Simulation summary

We ran DFT-r2SCAN on Al$_{0.75}$Sc$_{0.25}$N (wurtzite), O content 6.25% of anion sites, compensating cation vacancies 2.08% of cation sites ((0001) layer biaxially strained by 0%, one quasi-random Al$_{35}$Sc$_{12}$N$_{45}$O$_3$ structure, one polar domain) (remark: not checked against measurements) and found that its elastic stiffness constant C$_{11}$ is 316 GPa, its elastic stiffness constant C$_{12}$ is 142 GPa, its elastic stiffness constant C$_{13}$ is 118 GPa, its elastic stiffness constant C$_{33}$ is 253 GPa and its elastic stiffness constant C$_{44}$ is 101 GPa.
We ran rev-vdW-DF2//r²SCAN+rVV10 on MoCl5 adsorbed on a full inhibitor layer of benzotriazole (bound by benzotriazole + OH* → C6H4N3* + H2O; 2.1 per nm²) on amorphous SiO$_2$ surface bearing 4.1 OH groups per nm² (1.45 nm² surface unit cell) (remark: not checked against measurements; one patch of a glass that a learned potential made; the slab has a lower form) and found that its molecular ΔE$_{ads}$ (negative for binding) is -0.78 eV.
We ran HSE06-D3(BJ)//r²SCAN+rVV10 on (2,4-dimethylpentadienyl)(ethylcyclopentadienyl)ruthenium adsorbed on amorphous HfO$_2$ surface bearing 6.7 OH groups per nm² (1.19 nm² surface unit cell) (remark: not checked against measurements; one patch of a glass that a learned potential made) and found that its molecular ΔE$_{ads}$ (negative for binding) is -1.63 eV.
We ran PBE0-D3(BJ) on the gas-phase reaction Al(CH3CH2CH2CH2)(CH3)2 → Al(C2H5)(CH3)2 + C2H4 and found that its transition-state imaginary frequency, given as a positive number is 412 cm⁻¹, its C–C distance at the transition state (breaking bond) is 2.159 Å, its Al-C bond length in the transition state (breaking bond) is 2.058 Å and its transition-state Al–C distance for the bond being formed is 2.165 Å.